Simulation summary

r2SCAN meta-GGA predicts that the nearest metal to an H on metal at an O vacancy holding one H (charge +1) in low-density amorphous InGaZnO<sub>4</sub> (5.53 g/cm³) (remark: such values missed their lab check, which had only other elements; a learned potential made the glass; some sites aren't minima in HSE06; some sites include a lasting rearrangement of the glass) has a size of the quadrupole coupling C_Q of ¹¹⁵In (mean over 6 sites where that is In) of 243 MHz, a size of the quadrupole coupling C_Q of ¹¹⁵In (lowest of 6 sites where that is In) of 181 MHz, a size of the quadrupole coupling C_Q of ¹¹⁵In (highest of 6 sites where that is In) of 315 MHz and a scatter (1σ) of the size of the quadrupole coupling C_Q of ¹¹⁵In (over 6 sites where that is In) of 53 MHz.